Simulation summary

At the ωB97X-D3(BJ) level, gaseous Zr(OiPr)⁺ (triplet, cation of: isopropoxozirconium) shows a Hirshfeld charge on Zr of 0.96 e, an isopropoxide ligand charge (Hirshfeld) of 0.03 e, a Hirshfeld spin population on the Zr atom of 1.98 and a Hirshfeld spin on the isopropoxo ligand of 0.02.
At the ωB97X-D3(BJ) level, gaseous Zr(NMe2)(OH) (name: (dimethylamido)(hydroxo)zirconium) (remark: a ground state's spin is unsure) shows a Hirshfeld charge on Zr of 0.36 e, a q_Hirshfeld(NMe2) of -0.15 e and a sum of Hirshfeld atomic charges over the OH ligand of -0.22 e.